First-principles data

Ba3SnS4 in Pmm2
functional: DFT (r2SCAN)
bulk modulus K: 39 GPa

HfMgTi2P2 in I4mm
functional: SevenNet-0 (machine-learned potential)
bulk modulus K: 113 GPa

SrAuO2 in P4/mmm
functional: SevenNet-l3i5 (machine-learned potential)
bulk modulus K: 102 GPa

Mg2Zn2TeS3 in Cm
functional: MACE-MPA-0 (machine-learned potential)
bulk modulus K: 53 GPa

ordered Sr0.8Ca0.2O in I4/m
functional: MACE-MPA-0 (machine-learned potential)
bulk modulus K: 88 GPa

RuRhCo6 in Pmm2
functional: MACE-MPA-0 (machine-learned potential)
bulk modulus K: 208 GPa

CoNb2Si2 in C2/m
functional: PET-OMat-S (machine-learned potential)
bulk modulus K: 201 GPa

Y2GaAlN4 in C2/m
functional: PET-OMat-S+D3(BJ) (machine-learned potential)
bulk modulus K: 182 GPa

CoPtCu6 in P-6m2, on the lattice of CoPtNi6
functional: EAM (force field)
bulk modulus K: 195 GPa

Sc4AgNi2Cd in R-3m, cell parameters taken from Sc4AgNi2Zn
functional: DFT-PBEsol
bulk modulus K: 121 GPa

LiAg2VS3Se in Cm
functional: DFT (r2SCAN)
bulk modulus K: 19 GPa

TiV2TaSi4 in Pmm2
functional: PET-OMAD-S (machine-learned potential)
remark: doubtful: it relaxed to a cell whose proportions differ from the given one's by over 8%
bulk modulus K: 167 GPa

SrHOBr in C2/m
functional: DFT-PBEsol
bulk modulus K: 28 GPa

BaSrHgGe in F-43m, cell parameters taken from BaSrHgSn
functional: DFT-PBEsol
bulk modulus K: 24 GPa

Mg3Pt2Cd2 in R-3m
functional: PET-OMat-S (machine-learned potential)
bulk modulus K: 79 GPa

TiNbNi2Cd2 in P-3m1
functional: PET-OMat-S (machine-learned potential)
bulk modulus K: 134 GPa

ZrRuFeSn in F-43m, cell parameters taken from ZrRuFeGe
functional: DFT-PBEsol
bulk modulus K: 304 GPa

La2Sc2HfZrPt4 in C222
functional: DFT (r2SCAN)
bulk modulus K: 112 GPa

ZrTi2SnS8 in C2/m
functional: GFN1-xTB (tight binding)
bulk modulus K: 35 GPa

ordered Sc0.6Al0.4N in I-4m2
functional: PET-MAD-S 1.6 (machine-learned potential)
bulk modulus K: 162 GPa

YCoZn4 in F-43m
functional: MACE-MPA-0 (machine-learned potential)
bulk modulus K: 104 GPa

V2Co3 in Cmcm
functional: DFT (r2SCAN)
bulk modulus K: 242 GPa

Y5N in R-3m
functional: SevenNet-l3i5 (machine-learned potential)
bulk modulus K: 53 GPa

Hf2FeSi in Cmcm
functional: MACE-MPA-0 (machine-learned potential)
bulk modulus K: 125 GPa